First-principles data

Calculations on the (0001) surface of D019 MgCd3 in P63/mmc (7.6 Å film) with DFT-PBE yield a mean distance to the nearest neighbour of 3.146 Å, a distance between the film's outermost nuclei of 5.318 Å and a shortest distance between two atoms of 3.142 Å.

Calculations on a ZnCd2Se2Te(11-20) slab in P3m1, No. 156 (4.4 Å film) with DFT-r2SCAN yield a mean distance to the nearest neighbour of 2.517 Å, a distance between the film's outermost nuclei of 2.623 Å and a shortest distance between two atoms of 2.394 Å.

With DFT-PBEsol, we obtain for an AgTaO3(11-20) slab in R-3c, No. 167 (5.5 Å film) a mean distance to the nearest neighbour of 1.951 Å, a distance between the film's outermost nuclei of 4.823 Å and a shortest distance between two atoms of 1.832 Å.

Calculations on the (100) surface of WP2 in C2/m (14.8 Å film) with DFT-PBEsol yield a mean distance to the nearest neighbour of 2.399 Å, a distance between the film's outermost nuclei of 13.10 Å and a shortest distance between two atoms of 2.204 Å.

With DFT-PBE, we obtain for a (100) thin film of NbV (about 8 Å thick, with Cr for the outermost V) (remark: doubtful) a mean distance to the nearest neighbour of 2.573 Å, a height between the outermost atoms of 6.225 Å and a distance from a replaced site to the nearest atom of the rest of the film of 2.479 Å.

Calculations on an ultrathin sheet of ordered In0.5Ga0.5Se in R3m, No. 160 (1 layer) with PBE+D3(BJ) yield a mean distance to the nearest neighbour of 2.574 Å, a height between the outermost atoms of 5.133 Å and a lattice constant a of 3.892 Å.

Calculations on a NiSi(100) slab in Pmmn, No. 59 (9.0 Å film) with DFT-PBE yield a mean distance to the nearest neighbour of 2.319 Å, a distance between the film's outermost nuclei of 7.465 Å and a shortest distance between two atoms of 2.272 Å.

Calculations on a LiAgF4(001) slab in P21/c, No. 14 (4.0 Å film) with DFT-PBEsol yield a mean distance to the nearest neighbour of 1.870 Å, a distance between the film's outermost nuclei of 2.706 Å and a shortest distance between two atoms of 1.851 Å.

With DFT-PBEsol, we obtain for a (100) thin film of NiCu (about 8 Å thick ({111} on the underlying cubic axes), with Fe for the outermost Cu) a mean distance to the nearest neighbour of 2.421 Å, a height between the outermost atoms of 6.135 Å and a distance from a replaced site to the nearest atom of the rest of the film of 2.411 Å.

Calculations on a Cu(111) slab in Fm-3m, No. 225 (10.5 Å film) with DFT-PBE yield a mean distance to the nearest neighbour of 2.557 Å, a distance between the film's outermost nuclei of 8.350 Å and a shortest distance between two atoms of 2.557 Å.

With DFT-PBE, we obtain for a V2Mn(0001) slab in P-3m1, No. 164 (10.4 Å film) (remark: doubtful) a mean distance to the nearest neighbour of 2.445 Å, a distance between the film's outermost nuclei of 9.151 Å and a shortest distance between two atoms of 2.420 Å.

Calculations on the (11-20) surface of GaAlAsSb in R3m (8.3 Å film) with DFT (LDA) yield a mean distance to the nearest neighbour of 2.473 Å, a distance between the film's outermost nuclei of 7.107 Å and a shortest distance between two atoms of 2.412 Å.

Calculations on a rhombohedral perovskite LaGaO3(11-20) slab (11.2 Å film) with DFT-PBE yield a mean distance to the nearest neighbour of 2.047 Å, a distance between the film's outermost nuclei of 10.35 Å and a shortest distance between two atoms of 1.905 Å.

Calculations on an ultrathin sheet of BeZnSi2C2S2 with DFT-PBE yield a mean distance to the nearest neighbour of 1.925 Å, a height between the outermost atoms of 3.265 Å, a mean distance from Be to its 3 nearest neighbours of 1.845 Å and a mean distance from Zn to its 3 nearest neighbours of 2.062 Å.

Calculations on a RuNi2Si6(100) slab in I4/mmm, No. 139 (3.9 Å film) with DFT-PBE yield a mean distance to the nearest neighbour of 2.334 Å, a distance between the film's outermost nuclei of 2.589 Å and a shortest distance between two atoms of 2.311 Å.

With PBE+D3(BJ), we obtain for an ultrathin sheet of HfZrTaSe6 in Cm, No. 8 (1 layer) a mean distance to the nearest neighbour of 2.634 Å, a height between the outermost atoms of 3.282 Å, a lattice constant a of 3.631 Å and a lattice constant b of 18.91 Å.